PET-OMat-S (machine-learned potential) run on ZrTi3Ta2Ge4 (Amm2) finished: ΔEf = -0.62 eV/atom